amorphous Ga-Zn oxide (Ga:Zn = 1:1), Zn atom (bonded to 4 O; 3.77 Å from the defect) at interstitial H (charge -1; as H on metal; nearest metals Zn at 1.6 Å, Zn at 1.9 Å, Ga at 2.2 Å, Ga at 3.0 Å and Ga at 3.1 Å) by HSE06 on r²SCAN geometries (remark: such values missed their lab check; a learned potential made the glass; usually not the lowest form at this charge) -> C_Q (e²qQ/h) of ⁶⁷Zn -24.6 MHz